Computed values

When Re3WS4Se4 (space group P-6m2, no. 187) is calculated with PBE+D3(BJ) (remark: doubtful: the cell and its end members may not have kept one structure), the energy relative to the composition-weighted average of WSSe and ReSSe in their P-6m2 forms is -14.55 meV/atom.

When the (010) face of Li2CrO3 (space group Cc, no. 9) (thickness t = 8.4 Å) is calculated with PBE, the ionization potential is 4.88 eV.

When TiCrH (space group Amm2, no. 38) is calculated with MACE-MPA-0 (machine-learned potential), the bulk modulus B0 is 154 GPa.

We ran PBEsol on SiGe3O8 (space group P-4m2, no. 115) (remark: doubtful: the cell and its end members may not have kept one structure) and found that its energy relative to the composition-weighted average of SiO2 and GeO2 in their Fd-3m forms is 5.438 meV/atom.